Calculated properties

| Formula | Symmetry | System | Theory | Remark | Result |
|---|---|---|---|---|---|
| isolated Cu adatom on monolayer WS₂ under 1.5% biaxial tensile strain | - | - | transition-state theory on HSE06//r2SCAN+rVV10 with r2SCAN+rVV10's prefactor | the same calculation in r2SCAN+rVV10 missed its lab check on barriers | single-path hopping rate in the most favorable direction at 25 °C 2.5e+10 s⁻¹; single-path hopping rate in the most favorable direction at 100 °C 7.1e+10 s⁻¹ |
| a bilayer of GaSe-type GaInS2 (S-Ga-In-S from the bottom) on SnS2 sliding from AbC AbbA to AbC BccB stacking | - | sites lettered from the bottom, anions in capitals, strained to a common lattice | r2SCAN+rVV10 | not checked against measurements | lattice constant 3.682 angstrom; biaxial lattice strain on SnS₂ 0.74 %; biaxial strain of the GaSe-type GaInS2 (S-Ga-In-S from the bottom) layer -0.74 %; magnitude of the electrostatic potential step across a lone GaSe-type GaInS2 layer on this lattice 0.437 V; change in electrostatic potential difference across the slab (vacuum above minus vacuum below) 8.7 mV; 2D ferroelectric polarization (half the magnitude of the out-of-plane dipole change per area on switching) 0.039 pC/m |
| gaseous ZrCl2(OMe)2 | - | name: dichlorodimethoxozirconium | CCSD(T)//ωB97X-D3(BJ) | not checked against measurements | ionization energy without geometry relaxation 10.88 eV; AIE 10.16 eV; adiabatic electron affinity (AEA) 0.41 eV; anion vertical detachment energy 1.67 eV |
| GaAl3P4 | P-43m | Ca on Ga's site, an ordered alloy | r²SCAN | - | number of unpaired electrons per defect of charge 0 1; number of unpaired electrons per defect of charge -1 0.0 |
| H_i in a-SnO₂ | - | 156-atom sample no. 6, Fermi level at the conduction band minimum, against ½H2 | HSE06 (relaxed in HSE06) | a learned potential made the glass; not checked against measurements | defect formation energy at the lowest-energy site, q = +1 -1.91 eV; E_form at the most stable site (q = -1, hydride only for q = -1) 0.36 eV; formation energy at the energetically preferred site for a hydroxyl beside a pair of trapped electrons, net charge -1 -0.92 eV |
| the aqueous cleavage of the Si-Si bond of Si(SiH3)(OH)2-SiH3 (a cluster model of silicon) by HF | - | 4 further explicit waters, etchant at 1 mol/L, associative path | PBE0-D3(BJ)/SMD//B3LYP-D4 | this method missed its lab check | G(reactant complex) − G(separated reactants) at 25 °C 15.1 kJ/mol; Gibbs free energy of the first transition state (Si-F bond formation) relative to the separated reactants at 25 °C 62.2 kJ/mol; ΔG(INT) vs. separated reactants (adduct, 25 °C) 44.0 kJ/mol; G(TS2) − G(separated reactants) for Si–Si breaking with 2 H transfers at 25 °C 72.6 kJ/mol; ΔG(separated reactants → product complex) at 25 °C -89.7 kJ/mol |
| ring opening of adsorbed cyclo[CCCHCHCH] to CCHCHCHC* on Rh(100) | - | - | optB88-vdW//rev-vdW-DF2 | not checked against measurements | energy change of the surface reaction, each species adsorbed on its own -0.63 eV |
| the reaction HCOOH* → COOH* + H* on Ru(10-15) precovered with 2.2 tmm per nm² | - | 1.35 nm² cell, tmm: trimethylenemethane | harmonic transition-state theory on optB88-vdW//rev-vdW-DF2 | the same calculation in rev-vdW-DF2 missed its lab check on clean surfaces' barriers; the layer rearranges into a lower form than its reference; the layer has a lower arrangement that the search missed; the barrier may be too high, as the path starts above the reactants' lowest state; counts from the reactant's rearranged layer; the top may be too high, as its layer is in a higher form than the reactant's; the search may have missed a lower arrangement of the layer | log10 k_b (s⁻¹ per site, unit coverages) at 300 °C 3.0 |
| MoSi₂ | I4/mmm, tetragonal | freestanding 1.19-nm-thick (101)-oriented thin film, 12 atomic layers, both faces Si-terminated and cut 0.99 Å above the next Mo layer, with 7.4 O atoms/nm² adsorbed in an ordered layer on the top face, 300 K, current along [010] | PBEsol on rescaled r2SCAN geometries | not checked against measurements | Sharvin conductance per unit width with E_F shifted by -0.2 eV 8.23 G₀/nm; Sharvin conductance per unit width with E_F shifted by -0.1 eV 8.51 G₀/nm; Sharvin conductance per unit width with E_F shifted by +0.1 eV 5.77 G₀/nm; Sharvin conductance per unit width with E_F shifted by +0.2 eV 5.54 G₀/nm |
| In-Ga-Zn oxide (amorphous, 3:1:2 metal atomic ratio) | - | O atom (bonded to 2 In and 2 Zn; 3.26 Å from the defect) at an O vacancy (charge 0; the missing O was bonded to 3 In and 1 Ga; nearest metals In at 1.9 Å, In at 2.1 Å, In at 2.3 Å, Ga at 2.9 Å and Zn at 3.3 Å) | r²SCAN | such values missed their lab check; a learned potential made the glass | nuclear quadrupole coupling constant C_Q of ¹⁷O 1.72 MHz; electric-field-gradient (EFG) asymmetry η 0.75 |
| zinc–oxygen bond breaking in Zn(OH)(H₂O)₂–OZn(OH)(H₂O)₂ on reaction with H₂SO₄ in water (cluster model of an oxide of indium, gallium, zinc or tin, for example IGZO or ITO) | - | 3 further explicit waters, etchant at 1 mol/L, its parts already together, a path on which the metal first binds the new group | B3LYP-D4/C-PCM | this method missed its lab check; the metal has fewer neighbors than in many solids, so may react far more easily than its film; the metal may hold too few waters; ωB97M-V's barriers on metals are below measured ones; forms with a further bridge, which can be much lower, were left out | free-energy increase ΔG at 25 °C between the two states identified by ωB97M-V as setting the barrier 33.1 kJ/mol |
| zinc-blende Si₀.₅Ge₀.₅ | F4̄3m, cubic | Si vacancy neighboring a Ga dopant on a Si site, an ordered alloy, charge 0, spin 1/2, about C1 symmetry, nucleus: Ga with 4 Ge at 2.42 to 2.56 Å, part of the defect, 4.38 Å from the atom with the most spin | HSE | rough, as it's sensitive to the k-mesh; the isotropic part lacks core polarization | smallest-magnitude principal value of the ⁶⁹Ga hyperfine tensor -5.24 MHz; gallium-69 hyperfine parameter along the principal axis of second-strongest coupling -9.99 MHz; gallium-69 hyperfine parameter along the principal axis of strongest coupling -12.4 MHz |